Relaxed structures from a DFT study of Pt(MeCp)Me3 adsorbed on bare InP(110)

They can include metastable forms and reference structures, such as a clean host or a free molecule. Learned potentials proposed many of the starting structures, and made any amorphous part.

A slab (C9H16In30P30Pt), relaxed in r2SCAN+rVV10 with the first 24 atoms held:
86
Lattice="12.4857 0 0 0 11.7716 0 0 0 30" pbc="T T F"
P 2.082 1.655 5
P 6.243 1.657 5.001
P 10.404 1.655 5
P 2.081 7.543 5.002
P 6.243 7.545 5.001
P 10.405 7.543 5.002
In 0 0.414 5.651
In 4.163 0.413 5.651
In 8.323 0.413 5.651
In 0 6.3 5.651
In 4.162 6.301 5.651
In 8.323 6.301 5.651
In 2.083 2.927 7.23
In 6.243 2.928 7.231
In 10.403 2.927 7.23
In 2.08 8.813 7.234
In 6.243 8.815 7.232
In 10.406 8.813 7.234
P 0 4.403 7.308
P 4.162 4.407 7.311
P 8.323 4.407 7.311
P 0 10.293 7.313
P 4.161 10.292 7.313
P 8.325 10.292 7.313
In 4.158 0.004 9.401
P 2.076 1.497 9.391
P 6.246 1.493 9.382
P 10.408 1.492 9.378
In 4.148 5.921 9.364
In 8.336 5.918 9.369
In 12.484 5.879 9.397
P 2.065 7.402 9.392
P 6.244 7.399 9.382
P 10.418 7.403 9.396
In 0 11.767 9.398
In 8.331 11.766 9.425
P 4.127 4.408 11.403
P 8.358 4.404 11.422
In 2.071 2.908 11.548
In 10.393 2.869 11.547
In 6.245 3 11.458
P 12.469 4.381 11.475
In 6.281 8.818 11.536
P 0 10.286 11.489
P 4.171 10.273 11.478
P 8.332 10.325 11.524
In 2.08 8.805 11.559
In 10.387 8.822 11.555
In 4.131 6.26 13.097
In 8.353 6.272 13.096
In 12.481 6.282 13.125
In 4.114 0.355 13.175
In 12.468 0.403 13.157
In 8.332 0.209 13.478
P 6.236 1.611 13.572
P 6.244 7.462 13.695
P 2.067 1.647 13.805
P 10.404 1.654 13.788
P 2.077 7.52 13.79
P 10.405 7.53 13.787
H 5.531 4.493 14.237
H 8.033 3.798 14.5
H 6.082 9.724 14.839
H 4.095 3.677 14.941
C 5.083 4.101 15.151
H 8.642 10.259 15.441
C 6.427 10.543 15.455
C 7.765 3.822 15.559
C 7.808 10.946 15.581
Pt 6.218 2.524 15.816
H 7.498 4.827 15.886
H 5.023 4.886 15.906
H 8.585 3.426 16.159
C 5.652 11.343 16.258
H 4.583 11.259 16.405
H 9.776 1.184 16.466
C 7.851 0.225 16.555
C 6.518 0.51 16.944
C 9.077 0.767 17.199
C 6.103 3.317 17.739
H 6.102 4.407 17.718
H 9.611 11.744 17.728
H 6.288 0.924 17.916
H 8.833 1.546 17.922
H 5.164 2.973 18.186
H 6.932 2.979 18.365

A slab (C9H16In30P30Pt), relaxed in r2SCAN+rVV10 with the first 24 atoms held:
86
Lattice="12.4857 0 0 0 11.7716 0 0 0 30" pbc="T T F"
P 2.082 1.655 5
P 6.243 1.657 5.001
P 10.404 1.655 5
P 2.081 7.543 5.002
P 6.243 7.545 5.001
P 10.405 7.543 5.002
In 0 0.414 5.651
In 4.163 0.413 5.651
In 8.323 0.413 5.651
In 0 6.3 5.651
In 4.162 6.301 5.651
In 8.323 6.301 5.651
In 2.083 2.927 7.23
In 6.243 2.928 7.231
In 10.403 2.927 7.23
In 2.08 8.813 7.234
In 6.243 8.815 7.232
In 10.406 8.813 7.234
P 0 4.403 7.308
P 4.162 4.407 7.311
P 8.323 4.407 7.311
P 0 10.293 7.313
P 4.161 10.292 7.313
P 8.325 10.292 7.313
In 8.317 0.005 9.404
In 12.482 0.001 9.404
P 2.083 1.493 9.384
P 6.23 1.49 9.376
P 10.402 1.495 9.371
In 0.013 5.91 9.372
In 4.17 5.897 9.393
In 8.315 5.913 9.371
P 2.089 7.407 9.401
P 6.242 7.411 9.398
P 10.409 7.398 9.404
In 4.159 11.763 9.4
P 8.296 4.347 11.385
P 0.007 4.37 11.403
In 2.106 2.919 11.53
In 10.391 2.899 11.524
P 4.187 4.394 11.46
In 6.274 8.846 11.548
In 10.37 8.864 11.528
P 4.165 10.295 11.502
P 12.474 10.322 11.523
P 8.324 10.363 11.508
In 6.243 2.846 11.563
In 2.069 8.837 11.554
In 0.076 6.199 13.094
In 8.201 6.162 13.077
In 4.148 6.286 13.111
In 4.2 0.43 13.164
In 12.481 0.497 13.16
In 8.414 0.28 13.461
P 10.364 7.329 13.629
P 6.281 1.648 13.808
P 2.116 1.686 13.78
P 10.437 1.779 13.78
P 2.071 7.531 13.784
P 6.232 7.523 13.774
H 10.94 9.973 14.363
H 8.173 9.613 14.652
C 8.844 10.316 15.143
C 10.305 10.214 15.21
H 9.462 5.482 15.724
H 0.356 10.797 15.945
H 11.781 5.988 16.049
Pt 10.147 8.058 15.952
C 10.736 11.118 16.216
C 8.461 11.191 16.194
H 8.12 6.537 16.288
H 0.125 7.563 16.28
H 12.41 0.673 16.446
C 9.18 6.292 16.403
H 7.44 11.394 16.488
C 11.747 6.955 16.557
C 12.159 11.386 16.564
C 9.609 11.694 16.814
H 9.369 5.97 17.427
H 9.624 0.631 17.63
H 11.711 6.795 17.633
H 12.367 11.127 17.607
C 9.899 8.625 17.926
H 9.075 9.341 17.964
H 10.807 9.111 18.288
H 9.674 7.769 18.562
